Calculated properties

r2SCAN gives F substituting for O at the (101) twin boundary in monoclinic HfO2 (substituting for O 3.1 Å from the boundary plane, charge +1, one solute atom per 0.82 nm²) (remark: not checked against measurements; no finite-size charge correction) an E$_{seg}$ relative to a substitutional site in bulk HfO$_2$ (negative if bound) of -0.07 eV. DD-r2SCAN + one-dimensional multiphonon theory with HSE06 coupling predicts that interstitial C (C$_{i}$) in β-silicon carbide (net magnetization 1 μB (q = +1), 2 μB (q = 0)) (remark: a lower electronic state was found; the spin is unsure; from an extrapolated curve; other routes probably dominate; such values missed their lab check badly, and real capture can be far faster) has a hole capture cross-section σ$_p$ at 300 K via direct multiphonon emission, defect charge q = 0 before capture of 2.3e-20 cm². LC-ωPBE-D3(BJ)/SMD//B3LYP-D4 gives the transformation of NH$_2$OH plus SiH$_2$(GeH$_3$)$_2$ into SiH(GeH$_3$)$_2$(ONH$_2$) plus H$_2$ under aqueous conditions (in pure water, 1 M undissociated molecules, continuum solvation only) (remark: checked against only a few measurements) a reaction Gibbs energy Δ$_r$G at 25 °C of -31.6 kJ/mol. harmonic transition-state theory on r2SCAN+rVV10//rev-vdW-DF2 gives the reaction (CH3)2NNH2* → CH3N(CH2)NH2* + H* on Ru(0001) precovered with 9.8 O per nm² (1.02 nm² cell) (remark: the same calculation in rev-vdW-DF2 missed its lab check on clean surfaces' barriers; may be too fast, as any rise to the separated fragments isn't counted) a decadic logarithm of the forward rate coefficient in s⁻¹ at 200 °C of 2.0, a decadic logarithm of the forward rate coefficient in s⁻¹ at 300 °C of 4.1 and a decadic logarithm of the forward rate coefficient in s⁻¹ at 400 °C of 5.5. HSE06 on r2SCAN geometries predicts that an O atom (bonded to 1 In and 2 Ga; 3.39 Å from the defect) at interstitial H (charge +1; as a hydroxyl; nearest metals Ga at 2.5 Å, In at 2.6 Å, In at 2.7 Å, Ga at 2.9 Å and Zn at 3.0 Å) in amorphous indium gallium zinc oxide with an atomic ratio of In:Ga:Zn = 1:1:2 (remark: such values missed their lab check; a learned potential made the glass) has a ¹⁷O C_Q of 6.78 MHz. r2SCAN+rVV10 + harmonic transition-state theory on rescaled rev-vdW-DF2 geometries and vibrations predicts that diffusion of B toward the bulk at the stepped Rh(211) surface (1.4 B/nm², most stable surface site → most stable subsurface site within the top 2.15 Å) (remark: not checked against measurements; the slab may have a lower magnetic state) has a log₁₀(k/s⁻¹) at 200 °C of 0.2, a log₁₀(k/s⁻¹) at 300 °C of 2.5 and a log₁₀(k/s⁻¹) at 400 °C of 4.0. HISS predicts that amorphous gallium zinc oxide (1:5 Ga:Zn) with one O replaced by F (at an O site with original Zn–O bond lengths of 1.93, 1.95, 1.95 and 2.02 Å) (remark: a learned potential made the glass; not checked against measurements; one site in one model) has a Fermi level, counted upwards from the conduction band minimum, at which the ion takes two electrons and parts into a neutral O vacancy and a distant ion (charge +1) of -0.32 eV. r2SCAN+rVV10 predicts that the reaction Si-O + H2 → Si-H + H-O of one molecule with one Si-O bond in amorphous ZrSiO4 (at one 1.67 Å bond picked as typical, with the attacked Si bonded to 4 O, and the leaving O to 1 Si and 2 Zr at angles of 126° and 129° to the bond) (remark: barely checked against measurements; a learned potential made the glass; probably about 0.2 eV too low, to judge by coupled cluster on molecules; the search is unsure in glasses with a metal; includes the molecule's move from another atom, where it may react more easily) has an activation barrier ΔE‡ referenced to the molecule's most stable precursor state at the bond of 2.33 eV. r2SCAN+rVV10//rev-vdW-DF2 predicts that the reaction SiH3CH3* → SiH2CH3* + H* on Si-terminated C54-TiSi2(111) precovered with 3.9 (Cp) per nm² (surface cell area 1.82 nm²) (remark: the same calculation in rev-vdW-DF2 missed its lab check on clean surfaces' barriers; the layer has a lower arrangement that the search missed; it binds differently on the clean surface; the clean surface's cell may differ in width; the clean surface's value is doubtful) has a coverage-induced shift of the transition-state energy from its clean-surface value, both relative to the gas phase of 0.81 eV. HSE06 predicts that the C-H pair (C$_{Si}$–H$_{i}$) in zincblende SiGe (ordered alloy, total magnetic moment 1 μB for q = 0 and 0 μB for q = -1, metastable configuration for q = -1) (remark: the same atoms are lower as another defect; such barriers missed their lab check, and real ones can be far lower) has a height of the crossing point above the initial-state minimum in the configuration coordinate diagram, electron capture at q = 0 of 0.00 eV, a Marcus activation energy for electron capture by the defect in charge state 0 of 0.00 eV and an activation barrier for capture of a hole at charge -1, Marcus model of 0.69 eV. r2SCAN gives Mn hopping between interstitial positions in gallium arsenide (path: the lowest for long-range travel, charge +1) (remark: a rival form or path lies close; this method missed its lab check) an activation energy for migration under hydrostatic strain, volume change -1.5% of 0.332 eV, an activation energy for migration under hydrostatic strain, volume change +1.5% of 0.300 eV, an E$_m$ at -2% biaxial (001) in-plane strain, most favourable orientation of 0.318 eV, an E$_m$ at +2% biaxial (001) in-plane strain, most favourable orientation of 0.279 eV, an E$_m$ under [110] uniaxial stress at -1% strain (most favourable orientation) of 0.317 eV and an E$_m$ under [110] uniaxial stress at +1% strain (most favourable orientation) of 0.320 eV. LDA gives aluminum-doped Hf$_{0.5}$Zr$_{0.5}$O$_2$ in the polar Pca2_1 phase, Al on 6.25% of cation sites with compensating V_O on 1.56% of O sites (in-plane lattice fixed to the polar phase's (001) plane at +1% biaxial strain, most stable orientation of this phase, one Hf$_{15}$Zr$_{15}$Al$_2$O$_{63}$ special quasirandom structure) (remark: not checked against measurements) a minimum pseudocubic lattice parameter of 4.950 Å, a pseudocubic lattice parameter b$_{pc}$, with a$_{pc}$ ≤ b$_{pc}$ ≤ c$_{pc}$ of 5.027 Å and a longest edge of the pseudocubic cell of 5.230 Å. ωB97M-V/C-PCM//B3LYP-D4 predicts that the hydrolysis of the Si–F bond in Si(SiH$_3$)$_3$–F (a cluster model of halogen-etched silicon) in aqueous solution (2 additional explicit water molecules, pure water, associative mechanism) (remark: this method missed its lab check) has a Δ‡G at 25 °C (greatest increase from the reactants or any preceding local minimum) of 90.6 kJ/mol and a base-10 logarithm of the per-bond Eyring rate (s⁻¹) in neat water at 25 °C of -3.1. HSE06 gives the O-Sn pair (OC–SnC) in cubic diamond (carbon) (charge +1, spin 1/2, about Cs symmetry, nucleus: C with 4 C at 1.53 to 1.55 Å, 2.35 Å from the atom with the most spin) a smallest-magnitude principal value of the ¹³C hyperfine tensor of 18.4 MHz, a principal ¹³C hyperfine coupling constant of intermediate magnitude of 19.0 MHz, a ¹³C hyperfine principal value A$_{zz}$ (largest in magnitude) of 28.0 MHz and a core-polarization contribution to the ¹³C isotropic hyperfine coupling constant of -2.59 MHz. PBEsol on HSE06 geometries gives the Hf-Zr pair (HfSi–ZrSi) in alpha-quartz silica [P3$_2$21, trigonal] (charge +1, spin 1/2, about C1 symmetry, nucleus: Si with 4 O at 1.61 Å, 4.21 Å from the atom with the most spin) (remark: the isotropic part lacks core polarization) an isotropic ²⁹Si hyperfine parameter A$_{iso}$ of -0.13 MHz and a ²⁹Si anisotropic HFCC A$_{aniso}$ (A∥ = A$_{iso}$ + 2A_aniso) of -0.27 MHz. r2SCAN gives an O atom (bonded to 1 Ga and 2 Zn; 3.01 Å from the defect) (the higher in shift of 2 such) at an O vacancy holding one H (charge -1; as H on metal; the missing O was bonded to 1 Ga and 2 Zn; nearest metals Ga at 1.8 Å, Zn at 1.9 Å, Zn at 2.5 Å, Ga at 2.9 Å and Zn at 3.4 Å) in amorphous In-Ga-Zn oxide (In:Ga:Zn = 1:3:6) (remark: not checked against measurements; a learned potential made the glass; it may ionize in a larger cell; metals trap two of the electrons, and in HSE06 such forms are almost never as stable as charge +1; without the cell's charged background, about 0.2 eV higher per unit of positive charge; with the core hole its sign may differ) an O 1s binding energy shift in the initial-state approximation, relative to the O mean in the pristine film of -0.10 eV and an O 1s BE shift (initial state only, same atom, defective minus pristine) of 0.26 eV. optB88-vdW//rev-vdW-DF2 gives the reaction NH3* → NH2* + H* on Mo(321) precovered with 7.2 Cl per nm² (1.11 nm² cell) (remark: not checked against measurements) a ΔE$_{rxn}$ (species adsorbed separately) of -0.62 eV. HSE06+D3(BJ) predicts that the H interstitial near the amorphous Al$_2$O$_3$/monolayer MoS$_2$ interface (ML MoS$_2$, d = 0.3 Å from interface 2, coordinated by 1 O for q = +1 and by 1 S for q = -1) (remark: one site in one model; includes a wider rearrangement of the stack; its depth differs with its charge; this method missed its lab check) has a defect effective U parameter centered on charge state 0 of -3.21 eV. LDA on r2SCAN+rVV10 geometries gives a wurtzite GaN (0001) slab model (space group P63mc, 6 cation layers, no substrate) (adsorption of OH⁻ at the positive polar face and H⁺ at the opposite face, each at an areal density of 3 per 35 Å², 2×2 cell) (remark: not checked against measurements; sensitive to the arrangement of H) an E$_{vac}$ at the face with positive polarisation charge referenced to E$_{vac}$ at the face with negative polarisation charge of 0.85 eV. DD-PBE0 on HSE06 geometries gives the Hf-O pair (HfSi–ON) in beta-silicon nitride (charge 0, spin 1/2, on the N site with 3 Si at a mean 1.73 Å, about Cs symmetry, nucleus: N with 3 Si at 1.73 to 1.75 Å, 3.21 Å from the atom with the most spin) (remark: this charge is never the stable one) a ¹⁴N isotropic hyperfine coupling constant of 20.1 MHz, a dipolar hyperfine coupling T of ¹⁴N (A∥ = A$_{iso}$ + 2T) of 1.21 MHz, an e²Qq/h (¹⁴N) of -2.19 MHz and a Voronoi spin population of the atom of 0.044 electrons. r2SCAN predicts that an O atom (bonded to 3 In at 2.06 to 2.16 Å) in amorphous indium gallium zinc oxide with an atomic ratio of In:Ga:Zn = 2:1:2 (pristine, quenched model 7) (remark: such values missed their lab check; a learned potential made the glass) has a ¹⁷O C_Q of 4.02 MHz and a quadrupolar asymmetry parameter η$_Q$ of 0.29. CCSD(T)//ωB97X-D3(BJ) gives the gas-phase abstraction reaction of ReCl$_5$ with CH$_3$ to give ReCl$_4$ and CH$_3$Cl (remark: the same calculation in ωB97M-V missed its lab check on activation energies; strong spin-orbit coupling is left out; its basis overbinds saddles with such heavy atoms, so the barrier is probably too low) an enthalpic barrier on the quartet potential energy surface at 298 K with respect to infinitely separated reactants of 12.2 kJ/mol. HSE06 on r2SCAN geometries predicts that an O atom (bonded to 3 In; 3.62 Å from the defect) at an O vacancy holding one H (charge -1; as H on metal; the missing O was bonded to 3 In and 1 Zn; nearest metals In at 1.7 Å, Zn at 1.7 Å, In at 2.1 Å, In at 2.5 Å and Ga at 3.6 Å) in amorphous form of InGaZnO$_4$ (remark: such values missed their lab check; a learned potential made the glass; it may ionize in a larger cell; metals trap two of the electrons, and in HSE06 such forms are almost never as stable as charge +1) has a ¹⁷O C_Q of 5.24 MHz. r2SCAN gives Ge-for-Ta substitution in amorphous Ir$_{45}$Ta$_{55}$ (mean of the per-site values) (remark: this method missed its lab check; a learned potential made the glass; some hops end in hardly any well; only 2 sites gave a value; sites were chosen for an easy hop of the host's atom) a relative activation energy for vacancy hopping vs Ta (barrier difference less binding) of 0.15 eV.